Calculated properties

When Sc₂OSe₂ (C2/m, monoclinic) is calculated with r²SCAN, the V/N is 20.3 Å3/atom.
When Ta₃N (P6₃22, hexagonal) is calculated with r2SCAN, intrinsic part, bands filled at 300 K, the spin Hall conductivity σSH from the r2SCAN meta-GGA is -749 ħ/e S/cm.
When Ga₆SnTe₁₀(111) surface (C2, monoclinic) (alt. termination) is calculated with r2SCAN+rVV10, the surface energy γ is 0.33 J/m2.
We ran HSE on InAlO₃ (P6₃/mmc, hexagonal) and found that its largest eigenvalue of the HSE06 κl tensor at 300 K is 28.78 W/(m K).
When zinc-blende BP (F4̄3m, cubic) is calculated with r²SCAN, the LTC in the direction of easiest heat flow at 300 K from the phonon Boltzmann equation at the r2SCAN level is 469.91 W/(m K).
When Cu₂MgIn₂S₅ (C222₁, orthorhombic) is calculated with MPB, on r2SCAN with the gap of HSE06, the minimum waveguide pitch (two guides, λ = 1310 nm) is 1313 nm.
We ran r²SCAN on Mg₂CdTe₃ (Cc, monoclinic) and found that its high-frequency dielectric constant ε∞ (r2SCAN) is 5.64.
When the (131) surface of CrB-type VB (Cmcm) is calculated with GGA-PBEsol, the E_vac − EF is 3.88 eV.
When LaAsP (P2₁/c, monoclinic) is calculated with r2SCAN+rVV10, the V/N is 23.9 Å3/atom.
We ran r²SCAN on La₃RhSn (Pnma, orthorhombic) and found that its middle principal plasma frequency normalised by the highest is 0.93, its fraction of incident solar radiation absorbed by a flat surface is 47 %, its light transmittance τv of a layer of thickness 10 nm under daylight illumination is 28 %, its quasi-static Q_LSPR (−ε1/ε2) at 800 nm is 0.00, its reflectance (800 nm) is 55 % and its polarization-dependent reflectance difference (800 nm) is 7 points.
We ran HSE on Ag2HgGeTe2S2 (C2) and found that its theoretical direct gap Eg^dir is 0.74 eV and its theoretical energy gap including spin-orbit interaction is 0.62 eV.
When Zn3BeS4 (R3m) is calculated with r2SCANh (remark: without LO-TO splitting), the highest optical phonon frequency at Γ is 601 cm⁻¹.